Computed values

Crystal; Space group; Case; Theory; Remark; Result
cubic ordered Ga0.75Al0.25P; No. 215; Ba_Ga center, ordered alloy, chemical potentials referenced to the elemental phases; r²SCAN with HSE06 band edges; "not converged with the cell's size; not checked against measurements"; "defect formation energy with E_F halfway between the VBM and CBM 2.31 eV; q minimizing the formation energy E_f(q) at E_F = E_g/2 above the VBM -1 e"
hydroxylated anatase TiO2(001), with 4.7 terminal OH per nm²; -; "surface Ti atom (bonded to 6 O; 1.5 Å below the adsorbate-free surface's top heavy atom) beside intact adsorbed Si(nPr)Cl3, coverage 0.78 per nm²"; PBEsol ΔSCF on r²SCAN+rVV10 geometries; "its lab check passed, but had no case like this; the real surface's full reconstruction is left out; its calibration, in a metal, may not carry over; less sure, as electrons probably drifted into a level that the hole pulls down; less sure for a transition metal in a compound"; BE(Ti 2p3/2) relative to E_vac of the surface prior to adsorption (single-line experimental calibration) 462.87 eV
amorphous In-Zn oxide (In:Zn = 5:1); -; In atom (bonded to 6 O at 2.06 to 2.61 Å), defect-free, quenched sample 5; HSE06 on r²SCAN geometries; "such values missed their lab check, which had only other elements; a learned potential made the glass"; ¹¹⁵In C_Q 350 MHz
surface reaction SiF2CH3_ads → SiFCH3_ads + F_ads on tetragonal MoSi2(110) terminated by both Mo and Si atoms; -; -; r²SCAN+rVV10//rev-vdW-DF2; the same calculation in rev-vdW-DF2 missed its lab check; forward activation barrier from the adsorbed reactant 0.69 eV